First-principles data

Formula	Case	Functional	Remark	Thermochemical threshold energy at 0 K [eV]
gas-phase DEA channel SO₂(OH) + e⁻ → SO₂ + OH⁻	-	B2GP-PLYP-D3(BJ)//ωB97X-D3(BJ)	not checked against measurements	-0.65
gas-phase dissociative electron attachment e⁻ + TiH(NHMe)3 → TiH(NHMe)2 + NHMe⁻	-	ωB97M-V//ωB97X-D3(BJ)	not checked against measurements	3.11
gas-phase dissociative ionization e⁻ + AlMe2(iBu) → AlMe2 + iBu⁺ (rearranged) + 2 e⁻	-	r2SCAN-D4//ωB97X-D3(BJ)	not checked against measurements	9.53
gas-phase dissociative ionization e⁻ + MoMeF3 → MoMeF2⁺ + F + 2 e⁻	-	PBE0-D3(BJ)//ωB97X-D3(BJ)	not checked against measurements	13.44
dipolar dissociation (DD) channel e⁻ + InBrI → I⁻ + [InBr]⁺ + e⁻ (gas phase)	-	r2SCAN-D4//ωB97X-D3(BJ)	not checked against measurements	7.25
the gas-phase ion-pair formation e⁻ + HfMe2 → HfMe⁺ + CH3⁻ + e⁻	-	ωB97M-V//ωB97X-D3(BJ)	not checked against measurements; the spin-orbit correction may lower a closed shell slightly too much; spin-contaminated	9.35
dipolar dissociation (DD) channel e⁻ + SiH₂(OH)₂ → H⁻ + [SiH(OH)₂]⁺ + e⁻ (gas phase)	-	CCSD(T)//ωB97X-D3(BJ)	not checked against measurements	10.15
gas-phase dissociative electron attachment e⁻ + ScCl3(NCMe) → ScCl2(NCMe)⁻ (rearranged) + Cl	NCMe: acetonitrile	B2GP-PLYP-D3(BJ)//ωB97X-D3(BJ)	not checked against measurements	1.67
the gas-phase dissociative electron attachment e⁻ + RuMeF3 → RuMeF2⁻ + F	-	ωB97M-V//ωB97X-D3(BJ)	not checked against measurements; a ground state's spin is unsure	1.30
gas-phase dissociative ionization e⁻ + SnMe3(OSiH3) → SnMe2(OSiH3)⁺ + CH3 + 2 e⁻	-	PBE0-D3(BJ)//ωB97X-D3(BJ)	not checked against measurements	9.55
gas-phase dissociative electron attachment e⁻ + AlMeBr → AlMe + Br⁻	-	r2SCAN-D4//ωB97X-D3(BJ)	not checked against measurements	-0.03
the gas-phase dissociative ionization e⁻ + SnHF2 → SnF2 + H⁺ + 2 e⁻	-	ωB97M-V//ωB97X-D3(BJ)	not checked against measurements	14.26
gas-phase electron-impact dissociative ionization CFCl₂Br + e⁻ → F⁺ + CCl₂Br + 2e⁻	-	CCSD(T)//ωB97X-D3(BJ)	-	21.79
gas-phase dissociative electron attachment e⁻ + HfCpCl2 → HfCpCl + Cl⁻	-	B2GP-PLYP-D3(BJ)//ωB97X-D3(BJ)	not checked against measurements; a ground state's spin is unsure	1.78
gas-phase dissociative ionization e⁻ + Co(acac)3 → Co(acac)2 + acac⁺ (rearranged) + 2 e⁻	acac: acetylacetonato	ωB97M-V//ωB97X-D3(BJ)	not checked against measurements	10.09
Cl⁻ production by DEA to gas-phase GaF₂Cl with GaF₂ as the neutral fragment	-	CCSD(T)//ωB97X-D3(BJ)	not checked against measurements	0.65